{"compound": "amorphous Ga-Zn oxide (Ga:Zn = 2:1)", "system": "O atom (neighbours Ga at 1.88 Å (which has 4 O), Ga at 1.91 Å (3 O), Ga at 1.94 Å (5 O); 2.55 Å from the defect) at an O vacancy (charge +1; the missing O was bonded to 2 Ga and 1 Zn; nearest metals Ga at 1.5 Å, Zn at 2.3 Å, Ga at 2.4 Å, Ga at 3.0 Å and Ga at 3.1 Å)", "method": "LAK on r2SCAN geometries", "remark": "not checked against measurements; a learned potential made the glass; this form is never the stable one in HSE06", "¹⁷O Fermi contact term [MHz]": -91.0, "smallest-magnitude principal value of the ¹⁷O hyperfine tensor [MHz]": -79.0, "¹⁷O hyperfine principal value (intermediate in magnitude) [MHz]": -79.0, "principal ¹⁷O hyperfine coupling constant of largest magnitude [MHz]": -116}
{"compound": "a-InGaZnO (In:Ga:Zn = 1:2:1)", "system": "O atom (neighbours Ga at 1.82 Å (which has 3 O), Ga at 1.91 Å (5 O), Zn at 1.94 Å (4 O); 3.12 Å from the defect) at an O vacancy (charge +1; the missing O was bonded to 1 In, 1 Ga and 1 Zn; nearest metals Ga at 1.9 Å, Zn at 2.3 Å, In at 2.5 Å, Ga at 3.2 Å and Zn at 3.2 Å)", "method": "LAK on r2SCAN geometries", "remark": "not checked against measurements; a learned potential made the glass; this form is never the stable one in HSE06", "¹⁷O Fermi contact term [MHz]": -67.3, "smallest-magnitude principal value of the ¹⁷O hyperfine tensor [MHz]": -59.2, "¹⁷O hyperfine principal value (intermediate in magnitude) [MHz]": -59.3, "principal ¹⁷O hyperfine coupling constant of largest magnitude [MHz]": -83.3}
{"compound": "a-InGaZnO (In:Ga:Zn = 3:1:2)", "system": "O atom (neighbours Zn at 1.99 Å (which has 4 O), Zn at 2.01 Å (5 O), In at 2.08 Å (6 O), Zn at 2.10 Å (5 O); H at 2.04 Å; 2.04 Å from the defect) at interstitial H (charge 0; as H on metal; nearest metals Zn at 1.7 Å, Zn at 1.9 Å, Zn at 2.7 Å, In at 3.0 Å and Zn at 3.1 Å)", "method": "LAK on r2SCAN geometries", "remark": "a learned potential made the glass; the structure isn't a minimum in HSE06; this form is never the stable one in HSE06", "¹⁷O Fermi contact term [MHz]": -81.0, "smallest-magnitude principal value of the ¹⁷O hyperfine tensor [MHz]": -60.0, "¹⁷O hyperfine principal value (intermediate in magnitude) [MHz]": -61.0, "principal ¹⁷O hyperfine coupling constant of largest magnitude [MHz]": -121}
{"compound": "low-density a-InGaZnO4 (ρ = 4.75 g/cm³)", "system": "O atom (neighbours In at 2.07 Å (which has 5 O), In at 2.09 Å (4 O), In at 2.17 Å (5 O); 2.3 Å from the defect) at an O vacancy (charge +1; the missing O was bonded to 3 In; nearest metals In at 1.8 Å, In at 2.0 Å, In at 2.2 Å, Zn at 3.2 Å and Zn at 3.4 Å)", "method": "LAK on r2SCAN geometries", "remark": "not checked against measurements; a learned potential made the glass; this form is never the stable one in HSE06", "¹⁷O Fermi contact term [MHz]": -46.6, "smallest-magnitude principal value of the ¹⁷O hyperfine tensor [MHz]": -32.3, "¹⁷O hyperfine principal value (intermediate in magnitude) [MHz]": -32.7, "principal ¹⁷O hyperfine coupling constant of largest magnitude [MHz]": -74.9}
{"compound": "a-InGaZnO (In:Ga:Zn = 1:3:6)", "system": "O atom (neighbours Ga at 1.89 Å (which has 4 O), Zn at 1.96 Å (4 O), Zn at 2.00 Å (4 O), Zn at 2.14 Å (4 O); 2.67 Å from the defect) at an O vacancy (charge +1; the missing O was bonded to 4 Zn; nearest metals Zn at 1.9 Å, Zn at 2.0 Å, Zn at 2.3 Å, Zn at 2.5 Å and Zn at 2.6 Å)", "method": "LAK on r2SCAN geometries", "remark": "not checked against measurements; a learned potential made the glass; it may ionize in a larger cell; this form is never the stable one in HSE06", "¹⁷O Fermi contact term [MHz]": -59.4, "smallest-magnitude principal value of the ¹⁷O hyperfine tensor [MHz]": -53.8, "¹⁷O hyperfine principal value (intermediate in magnitude) [MHz]": -54.1, "principal ¹⁷O hyperfine coupling constant of largest magnitude [MHz]": -70.2}
{"compound": "a-In-Ga-O (cation ratio In:Ga = 1:5)", "system": "O atom (neighbours Ga at 1.82 Å (which has 3 O), Ga at 2.04 Å (5 O), In at 2.14 Å (5 O); 3.03 Å from the defect) at an O vacancy (charge +1; the missing O was bonded to 3 Ga; nearest metals Ga at 1.8 Å, Ga at 2.2 Å, Ga at 2.4 Å, Ga at 3.4 Å and Ga at 3.5 Å)", "method": "r2SCAN", "remark": "not checked against measurements; a learned potential made the glass; this form is never the stable one in HSE06", "¹⁷O Fermi contact term [MHz]": -33.2, "smallest-magnitude principal value of the ¹⁷O hyperfine tensor [MHz]": -20.9, "¹⁷O hyperfine principal value (intermediate in magnitude) [MHz]": -21.3, "principal ¹⁷O hyperfine coupling constant of largest magnitude [MHz]": -57.4}
{"compound": "a-InGaZnO (In:Ga:Zn = 1:3:2)", "system": "O atom (neighbours Ga at 1.84 Å (which has 4 O), In at 2.10 Å (5 O), Zn at 2.13 Å (4 O); 2.56 Å from the defect) at interstitial H (charge 0; as H on metal; nearest metals Zn at 1.9 Å, Zn at 2.5 Å, Ga at 2.5 Å, Zn at 2.7 Å and Ga at 3.0 Å)", "method": "r2SCAN", "remark": "a learned potential made the glass; the structure isn't a minimum in HSE06; this form is never the stable one in HSE06", "¹⁷O Fermi contact term [MHz]": -28.9, "smallest-magnitude principal value of the ¹⁷O hyperfine tensor [MHz]": -16.8, "¹⁷O hyperfine principal value (intermediate in magnitude) [MHz]": -16.9, "principal ¹⁷O hyperfine coupling constant of largest magnitude [MHz]": -52.9}
{"compound": "Ga2O3 with an amorphous structure", "system": "O atom (neighbours Ga at 1.83 Å (which has 4 O), Ga at 2.05 Å (6 O), Ga at 2.08 Å (4 O), Ga at 2.14 Å (5 O); 2.99 Å from the defect) at an O vacancy (charge +1; the missing O was bonded to 3 Ga; nearest metals Ga at 1.9 Å, Ga at 2.3 Å, Ga at 2.9 Å, Ga at 3.2 Å and Ga at 3.5 Å)", "method": "LAK on r2SCAN geometries", "remark": "not checked against measurements; a learned potential made the glass; this form is never the stable one in HSE06", "¹⁷O Fermi contact term [MHz]": -62.1, "smallest-magnitude principal value of the ¹⁷O hyperfine tensor [MHz]": -52.9, "¹⁷O hyperfine principal value (intermediate in magnitude) [MHz]": -53.2, "principal ¹⁷O hyperfine coupling constant of largest magnitude [MHz]": -80.1}
{"compound": "a-In-Ga-O (cation ratio In:Ga = 1:1)", "system": "O atom (neighbours Ga at 1.92 Å (which has 5 O), In at 2.12 Å (5 O), In at 2.21 Å (6 O), In at 2.44 Å (4 O); 2.79 Å from the defect) at an O vacancy (charge +1; the missing O was bonded to 2 In and 1 Ga; nearest metals In at 2.1 Å, In at 2.3 Å, Ga at 3.3 Å, In at 3.4 Å and In at 3.6 Å)", "method": "LAK on r2SCAN geometries", "remark": "not checked against measurements; a learned potential made the glass; it may ionize in a larger cell; this form is never the stable one in HSE06", "¹⁷O Fermi contact term [MHz]": -141, "smallest-magnitude principal value of the ¹⁷O hyperfine tensor [MHz]": -132, "¹⁷O hyperfine principal value (intermediate in magnitude) [MHz]": -133, "principal ¹⁷O hyperfine coupling constant of largest magnitude [MHz]": -157}
{"compound": "a-Ga-Zn-O (cation ratio Ga:Zn = 1:2)", "system": "O atom (neighbours Zn at 1.90 Å (which has 4 O), Zn at 1.92 Å (4 O), Zn at 2.01 Å (4 O), Zn at 2.08 Å (3 O); 3.35 Å from the defect) at an O vacancy (charge +1; the missing O was bonded to 1 Ga and 2 Zn; nearest metals Zn at 1.7 Å, Ga at 1.9 Å, Zn at 2.5 Å, Zn at 3.4 Å and Zn at 3.4 Å)", "method": "r2SCAN", "remark": "not checked against measurements; a learned potential made the glass; this form is never the stable one in HSE06", "¹⁷O Fermi contact term [MHz]": -26.6, "smallest-magnitude principal value of the ¹⁷O hyperfine tensor [MHz]": -17.6, "¹⁷O hyperfine principal value (intermediate in magnitude) [MHz]": -17.7, "principal ¹⁷O hyperfine coupling constant of largest magnitude [MHz]": -44.6}
{"compound": "a-Ga-Zn-O (cation ratio Ga:Zn = 5:1)", "system": "O atom (neighbours Ga at 1.89 Å (which has 4 O), Ga at 1.90 Å (4 O), Ga at 2.10 Å (4 O); 3.03 Å from the defect) at an O vacancy (charge +1; the missing O was bonded to 3 Ga; nearest metals Ga at 1.5 Å, Ga at 1.9 Å, Ga at 2.2 Å, Ga at 3.2 Å and Ga at 3.6 Å)", "method": "LAK on r2SCAN geometries", "remark": "not checked against measurements; a learned potential made the glass; this form is never the stable one in HSE06", "¹⁷O Fermi contact term [MHz]": -83.0, "smallest-magnitude principal value of the ¹⁷O hyperfine tensor [MHz]": -72.0, "¹⁷O hyperfine principal value (intermediate in magnitude) [MHz]": -72.0, "principal ¹⁷O hyperfine coupling constant of largest magnitude [MHz]": -105}
{"compound": "a-InGaZnO (In:Ga:Zn = 1:1:4)", "system": "O atom (neighbours Zn at 1.97 Å (which has 5 O), In at 2.09 Å (5 O), Zn at 2.10 Å (5 O), In at 2.22 Å (5 O); 2.57 Å from the defect) at interstitial H (charge 0; as H on metal; nearest metals Zn at 1.7 Å, In at 2.0 Å, Zn at 2.7 Å, In at 2.8 Å and Zn at 3.2 Å)", "method": "r2SCAN", "remark": "a learned potential made the glass; the structure isn't a minimum in HSE06; this form is never the stable one in HSE06", "¹⁷O Fermi contact term [MHz]": -9.8, "smallest-magnitude principal value of the ¹⁷O hyperfine tensor [MHz]": 7.2, "¹⁷O hyperfine principal value (intermediate in magnitude) [MHz]": 7.3, "principal ¹⁷O hyperfine coupling constant of largest magnitude [MHz]": -44.0}
{"compound": "a-InGaZnO (In:Ga:Zn = 1:1:2)", "system": "O atom (neighbours Ga at 1.91 Å (which has 4 O), Zn at 2.00 Å (4 O), Zn at 2.03 Å (4 O), In at 2.27 Å (4 O); 2.77 Å from the defect) at an O vacancy (charge +1; the missing O was bonded to 1 In and 2 Zn; nearest metals Zn at 2.0 Å, Zn at 2.3 Å, In at 2.3 Å, Ga at 3.3 Å and Ga at 3.5 Å)", "method": "HSE06 on r2SCAN geometries", "remark": "not checked against measurements; a learned potential made the glass; it may ionize in a larger cell; this form is never the stable one in HSE06", "¹⁷O Fermi contact term [MHz]": -129, "smallest-magnitude principal value of the ¹⁷O hyperfine tensor [MHz]": -121, "¹⁷O hyperfine principal value (intermediate in magnitude) [MHz]": -122, "principal ¹⁷O hyperfine coupling constant of largest magnitude [MHz]": -142}
{"compound": "amorphous In-Zn oxide (In:Zn = 1:1)", "system": "O atom (neighbours Zn at 1.92 Å (which has 4 O), Zn at 1.95 Å (4 O), Zn at 1.97 Å (3 O), In at 2.28 Å (6 O); 3.37 Å from the defect) at an O vacancy (charge +1; the missing O was bonded to 1 In and 2 Zn; nearest metals Zn at 1.7 Å, Zn at 2.0 Å, In at 2.4 Å, In at 3.4 Å and Zn at 3.6 Å)", "method": "LAK on r2SCAN geometries", "remark": "not checked against measurements; a learned potential made the glass; the structure isn't a minimum in HSE06; it may ionize in a larger cell; this form is never the stable one in HSE06", "¹⁷O Fermi contact term [MHz]": -41.3, "smallest-magnitude principal value of the ¹⁷O hyperfine tensor [MHz]": -32.1, "¹⁷O hyperfine principal value (intermediate in magnitude) [MHz]": -32.3, "principal ¹⁷O hyperfine coupling constant of largest magnitude [MHz]": -59.6}
{"compound": "a-InGaZnO (In:Ga:Zn = 1:4:1)", "system": "O atom (neighbours Ga at 1.87 Å (which has 4 O), Zn at 2.18 Å (4 O), Ga at 2.23 Å (4 O), In at 2.25 Å (6 O); 2.93 Å from the defect) at an O vacancy (charge +1; the missing O was bonded to 1 Ga and 2 Zn; nearest metals Zn at 1.6 Å, Ga at 2.0 Å, Zn at 2.2 Å, Ga at 3.2 Å and In at 3.6 Å)", "method": "LAK on r2SCAN geometries", "remark": "not checked against measurements; a learned potential made the glass; this form is never the stable one in HSE06", "¹⁷O Fermi contact term [MHz]": -34.2, "smallest-magnitude principal value of the ¹⁷O hyperfine tensor [MHz]": -23.7, "¹⁷O hyperfine principal value (intermediate in magnitude) [MHz]": -23.8, "principal ¹⁷O hyperfine coupling constant of largest magnitude [MHz]": -55.1}
{"compound": "a-InGaZnO (In:Ga:Zn = 2:1:2)", "system": "O atom (neighbours Ga at 1.85 Å (which has 3 O), In at 2.09 Å (4 O), In at 2.10 Å (6 O); 2.98 Å from the defect) at an O vacancy (charge +1; the missing O was bonded to 1 In, 1 Ga and 1 Zn; nearest metals Ga at 1.9 Å, Zn at 2.1 Å, Zn at 2.6 Å, In at 3.0 Å and Ga at 3.7 Å)", "method": "r2SCAN", "remark": "not checked against measurements; a learned potential made the glass; this form is never the stable one in HSE06", "¹⁷O Fermi contact term [MHz]": -61.1, "smallest-magnitude principal value of the ¹⁷O hyperfine tensor [MHz]": -49.4, "¹⁷O hyperfine principal value (intermediate in magnitude) [MHz]": -50.2, "principal ¹⁷O hyperfine coupling constant of largest magnitude [MHz]": -83.7}